| Formula | Symmetry | Functional | Formation energy [eV atom⁻¹] |
|---|---|---|---|
| La2Ru2GaSi | P4mm | HSE06 | -0.8 |
| ZrCo6Ge6 | P6/mmm | PBEsol | -0.4 |
| TaMoNiAl | F-43m | SOGGA | -0.1 |
| TaPt6Sn | P4/mmm | r2SCAN | -0.6 |